Computed values

Task: estimate the SevenNet-0 (machine-learned potential) result for L10 CuNi (1 1 0) (film 10.6 angstroms in thickness).
Answer: E_surf 1.68 J/m²

Task: estimate the LDA result for the (100) surface of HfO2 (P42/nmc) (9.0 Å film) (remark: doubtful: it includes the strain energy of another functional's geometry).
Answer: E_surf 2.08 J/m²